Calculations on Lu on Hf's site next to a vacancy of O in monoclinic HfO2 (space group P21/c) (charge 0, spin 1/2, on the O site with 3 Hf at a mean 2.08 Å, about C1 symmetry, nucleus: Hf with 6 O at 2.03 to 2.22 Å, with the most spin) with HSE (remark: hardly checked against measurements for such a metal; the orbital term is left out, and may be large; the isotropic part lacks core polarization) yield a principal ¹⁷⁷Hf hyperfine value (smallest in size) of 155 MHz, a principal ¹⁷⁷Hf hyperfine value (middle in size) of 160 MHz and a principal ¹⁷⁷Hf hyperfine value (largest in size) of 199 MHz.